DFT results

Al2GaSe3 (space group C2/m)
functional: r2SCAN+D3(BJ)
volume: 25.0 Å³ per atom

PdTa3 (space group Cmmm), under 12 GPa pressure
functional: rev-vdW-DF2
density of states within about 0.2 eV of the Fermi level: 0.889 states/eV per atom
mean Fermi velocity: 4.272 10⁵ m/s

C6H28N6S6Pb2 (space group P-1)
functional: PBEsol+D3
calculated smallest direct gap: 1.829 eV

LuCd2SbO6 (space group C2/m)
functional: AM05
mean electron mass: 0.22 electron masses